| Formula | Method | Shortest interfacial contact distance [Å] | Interfacial dipole shift [eV] |
|---|---|---|---|
| Nb (110) (Im-3m) on a LaInO3 (100) (Pnma) substrate | r2SCAN+rVV10 | 2.11 | 1.94 |